First-principles data

crystal; symmetry; method; direction-averaged hole mass mh (harmonic mean) [mₑ]
Li2LaGaO4; I-42m; r2SCAN; 1.798